DFT results

Formula & Theory & Result \\
\hline
NbIr3(110) grown on trigonal Si3N4(10-10) & r2SCAN+rVV10 & d_min (film–substrate) 2.13 angstrom; interfacial dipole -1.57 eV \\
Pm-3m YbPd(110) on P-4m2 HgCdTe2(100) [zincblende (110)] & r2SCAN+rVV10 & d_min (film–substrate) 2.68 angstrom; interfacial dipole -1.14 eV \\
Fm-3m Pb(100) on P4/nmm AgLaOS(001) & r2SCAN+rVV10 & d_min (film–substrate) 2.79 angstrom \\
CoSi(100) grown on Sr3Ti2O7(001) & r2SCAN+rVV10 & d_min (film–substrate) 1.68 angstrom; interfacial dipole 2.67 eV \\
ZrS(001) grown on SrCN2(01-12) & r2SCAN+rVV10 & d_min (film–substrate) 2.29 angstrom; interfacial dipole 1.12 eV \\
Hf2S(0001) grown on SrGeTeO6(0001) & r2SCAN+rVV10 & d_min (film–substrate) 3.20 angstrom; interfacial dipole 1.46 eV \\
Ni3Ge(110) grown on YNbO4(010) & r2SCAN+rVV10 & d_min (film–substrate) 1.86 angstrom; interfacial dipole 0.207 eV \\
VB2(10-11) grown on RbErS2(10-14) & r2SCAN+rVV10 & d_min (film–substrate) 2.04 angstrom; interfacial dipole 1.82 eV \\